- β-Mg3As2 (space group P-3m1): r²SCAN enthalpy of formation -0.77 eV/atom [lab value: Mg3As2 (cubic, Ia-3): formation enthalpy = -421 kJ/mol, or -0.873 eV/atom]
- Li2YbSn intermetallic (space group Fm-3m): r²SCAN bulk elastic modulus 39 GPa
- LiPbF3 (space group R-3): rev-vdW-DF2 enthalpy of formation -2.58 eV/atom
- NaFeSiF7 (space group Imma): r²SCAN E_hull (compound itself excluded from the hull) 21 meV per atom
- FeIBrF (space group P-4m2): r2SCAN+rVV10 magnetization M 0.00 μ_B/atom
- vanadium technetium oxide VTcO4 (space group I41md): r²SCAN volume per atom 10.4 Å^3/atom
- zirconium nickel antimonide Zr6NiSb2 (space group P-62m): r²SCAN shear elastic modulus 66.6 GPa, Young modulus 169 GPa
- ScNiP (space group Pnma): r²SCAN shear elastic modulus 97 GPa, Young modulus 241 GPa
- strontium indium tantalum oxide Sr2InTaO6 (space group I4/m): an optimally tuned hybrid (PBE-based) tuned short-range Hartree–Fock exchange fraction 24.9 %, spread Ω of the Wannier function used in the optimal tuning 1.19 Å²
- PrB2O4Cl (space group P-1): HSE06 (remark: 4f levels left out) calculated bandgap energy 6.61 eV
- normal spinel Mg2TiO4: an optimally tuned hybrid (PBE-based) min. direct gap minus Eg (optimally tuned hybrid DFT) 0.00 eV, tuned short-range Hartree–Fock exchange fraction 27.8 %, spread Ω of the Wannier function used in the optimal tuning 0.96 Å²
- radium barium tantalum oxide RaBa3Ta2O9 (space group P-3m1): HSE06 calculated direct band gap 4.69 eV, theoretical density 7.31 g/cm^3, E_hull (compound itself excluded from the hull) 50 meV per atom